DFT results

r2SCAN run on amorphous ternary oxide containing indium and zinc in a mole ratio of 1 to 5, Zn atom (neighbours O at 1.87 and 1.98 Å; H at 1.75 Å; nearest metal Zn at 2.47 Å; 1.65 Å from the defect) at an O vacancy holding one H (charge 0; as H on metal; the missing O was bonded to 1 In and 3 Zn; nearest metals Zn at 1.7 Å, Zn at 2.0 Å, Zn at 2.2 Å, In at 2.7 Å and Zn at 3.2 Å) (remark: not checked against measurements; a learned potential made the glass; the isotropic part lacks core polarization) finished: ⁶⁷Zn isotropic hyperfine parameter A_iso = 121 MHz, smallest-magnitude ⁶⁷Zn A-tensor principal component = 109 MHz, intermediate-magnitude principal value of the ⁶⁷Zn hyperfine tensor = 110 MHz, ⁶⁷Zn hyperfine coupling A_zz (largest-magnitude principal value) = 145 MHz